- Br<sub>2</sub>CuFeI<sub>2</sub> (space group P1, #1): r²SCAN+rVV10 electron effective mass 4.60 m₀
- Al<sub>6</sub>TiW (space group C2/m, #12), [100] axis strained uniaxially by +1%: PBEsol mean atomic volume 15.2 Å³ per atom